First-principles data

According to a mean-field microkinetic model on rev-vdW-DF2 (worse than guessing on published processes), thermal ALD of WSi2 on Si-terminated tetragonal WSi2(112) using W(CO)6, SiCl4 and H2 in sequence (doses: 10 Pa for 2 s then 100 Pa for 10 s then 100 Pa for 10 s, with 5 s purges) (remark: this model missed its lab check; growth from the precursor alone may be false; the model has no sink for the precursor's carbon, so any that stays limits growth; unlimited, CVD-like growth from an endless supply of gas, off the film's composition) has a net Si growth per cycle (400 °C) of 0.13 atoms/nm² and a net W growth per cycle (400 °C) of 28 atoms/nm². According to a mean-field microkinetic model on rev-vdW-DF2 (worse than guessing on published processes), thermal ALD of TiSi2 on Si-terminated C54-TiSi2(111) from Ti(CH3)2Cp2, then Si2Cl6, then H2 (doses: 10 Pa for 2 s then 100 Pa for 10 s then 100 Pa for 10 s, with 5 s purges) (remark: this model missed its lab check; the model has no sink for the precursor's carbon, so any that stays limits growth; saturation is unsure, as dense layers rebuild the surface; no growth of TiSi2, with solid C favoured; that may be false, as this functional puts deposition too far uphill) has a net Si growth per cycle (200 °C) of 0.00 atoms/nm², a net Ti growth per cycle (200 °C) of 0.00 atoms/nm², a net Si growth per cycle (300 °C) of 0.00 atoms/nm² and a net Ti growth per cycle (300 °C) of 0.00 atoms/nm².